formula, system, method, remark, (+2/0) level relative to the valence band maximum [eV], (+2/0) level's depth below the conduction band minimum [eV]
monoclinic copper germanium sulfide, "Gd_Cu center, site 4a: 0 0.08 0", r2SCAN with HSE06 band edges, further charges may be stable; 4f levels left out, 0.76, 0.44